Crystal; Symmetry; Theory; Result
ordered InTe₀.₅S₀.₅; R3m; r2SCAN+rVV10; "mass per unit volume 5.23 g/cm³; energy relative to competing phases 54 meV per atom; cohesive energy of the solid 3.24 eV per atom"
Hf₃Se; I4̄; r2SCAN; net magnetic moment μ 0.00 μB per atom
ordered Cd₀.₅Zn₀.₅Cl₂; P2/c; r2SCAN+rVV10; calculated lowest direct bandgap 4.50 eV
LuPtGa; P6̄2m; r2SCAN; net magnetic moment μ 0.00 μB per atom